Simulation summary

Q: What does r2SCAN give for substitutional Au on the Ga site (Au_Ga) in ordered Ga₀.₇₅Al₀.₂₅P (P4̄3m) (ordered alloy) (remark: this charge state isn't settled)?
A: The gold Bader net charge at a total defect charge of +1 is -0.10 e and the gold Bader net charge at a total defect charge of 0 is -0.14 e.